First-principles data

Formula & Symmetry & Case & Functional & Remark & Result \\
\hline
Au2AgIn2Sn & P-4m2 & - & HSE12s & - & N(E) within ~0.2 eV of E$_F$ 0.278 states/eV per atom \\
Zr$_3$FeZn$_2$ & P4/mmm & - & PBEsol & - & N(E) within ~0.2 eV of E$_F$ 0.583 states/eV per atom; spin polarization near the Fermi level 13.28 %; Voigt–Reuss–Hill shear modulus 35.16 GPa; isotropic Young's modulus in the Voigt–Reuss–Hill (VRH) scheme 96.55 GPa; elastic tensor component C$_{11}$ 180.2 GPa; elastic tensor component C$_{12}$ 103.7 GPa \\
Sr2PtAu & P4/mmm & - & TM & - & N(E) within ~0.2 eV of E$_F$ 0.469 states/eV per atom; mean Fermi velocity ⟨v$_F$⟩ 6.057 10⁵ m/s \\
ScAgCd$_2$ & Fm$\bar{3}$m & +1.6% equibiaxial strain in (111), other strain components zero & HSE06 & - & N(E) within ~0.2 eV of E$_F$ 0.420 states/eV per atom; mean Fermi velocity ⟨v$_F$⟩ 6.511 10⁵ m/s; elastic strain energy 5.558 meV atom⁻¹; mean in-plane normal stress in the tension-positive convention 2.688 GPa \\
SiSe2F5 & C2/m & +0.75% shear strain between [100] and [010] & r²SCAN+SOC & - & N(E) within ~0.2 eV of E$_F$ 0.111 states/eV per atom \\
Cd$_3$N$_2$ & P$\bar{3}$m1 & with the lattice vectors of Ca$_3$N$_2$ & HSE06 & - & N(E) within ~0.2 eV of E$_F$ 0.070 states/eV per atom \\
Ca2Rh3Zn & R-3m & - & HSE06 & - & N(E) within ~0.2 eV of E$_F$ 0.358 states/eV per atom \\
Mg$_2$La$_2$Sb$_2$N & I4/mmm & - & mBEEF & - & N(E) within ~0.2 eV of E$_F$ 0.326 states/eV per atom \\
La$_2$YCd & P4/mmm & - & HSE12+SOC & doubtful & N(E) within ~0.2 eV of E$_F$ 1.033 states/eV per atom \\
HfSTe & R$\bar{3}$m & - & rVV10 & - & N(E) within ~0.2 eV of E$_F$ 0.234 states/eV per atom \\
omega-Ti & - & +2.4% [1$\bar{1}$00] uniaxial strain, lateral dimensions fixed & rSCAN & doubtful: the average over energy may be far from the value at the Fermi level itself, and can even change the other way & N(E) within ~0.2 eV of E$_F$ 0.843 states/eV per atom \\
Ti$_2$W & I4/mmm & +3% (001) biaxial strain & r²SCAN & - & N(E) within ~0.2 eV of E$_F$ 1.704 states/eV per atom; mean Fermi velocity ⟨v$_F$⟩ 2.571 10⁵ m/s; elastic strain energy 15.07 meV atom⁻¹; mean in-plane normal stress in the tension-positive convention 3.912 GPa \\
ZrSeTe & P-3m1 & - & r²SCAN+D3(BJ) & - & N(E) within ~0.2 eV of E$_F$ 0.223 states/eV per atom \\
Ti$_4$NiAu & P4/mmm & - & r²SCAN & - & N(E) within ~0.2 eV of E$_F$ 0.651 states/eV per atom \\
TiMo$_2$S$_5$Se & P3m1 & - & r²SCAN+D3(BJ) & - & N(E) within ~0.2 eV of E$_F$ 0.202 states/eV per atom \\
1T-PtTe$_2$ & - & -2.4% equibiaxial strain in (0001), other strain components zero & v2-sregTM & - & N(E) within ~0.2 eV of E$_F$ 0.410 states/eV per atom; mean Fermi velocity ⟨v$_F$⟩ 5.264 10⁵ m/s \\